Computed values

## a free-standing (110) film of 6 cation layers cut from tetragonal (P42/nmc) ZrO2, indexed on a 3.6 × 3.6 × 5.2 Å cell, with 2 × (O added as a peroxide) on each face per 26 Å² cell
PBEsol on r2SCAN+rVV10 geometries results
remark: not checked against measurements; the bare film is only metastable; it may have no barrier to the lower form; only metastable
adsorption energy per O atom as peroxide, relative to the bare film and O₂ (negative if favorable): -0.143 eV

## Pca2_1 Hf₀.₅Zr₀.₅O₂ (011) slab in vacuum (8 cation layers), polar c axis, alternating Hf and Zr planes, 1×2 supercell, 3 OH⁻ adsorbed on the positive surface and 3 H⁺ on the negative surface per 75 Å² cell
r2SCAN on r2SCAN+rVV10 geometries results
remark: not checked against measurements; includes the effect of the field from its faces' net charge; the bare film is only metastable; it may have no barrier to the lower form; only metastable
adsorption energy ΔE_ads of H₂O on the bare slab, normalized per pair of surface charges added (negative if stabilizing): -2.464 eV